Computed values

MgLaInSiO6 (space group I-4); LAK (remark: doubtful: the cell and its end members may not have kept one structure); energy of mixing from MgLa2SiO6 and MgIn2SiO6 in the I4/m structure 15.28 meV/atom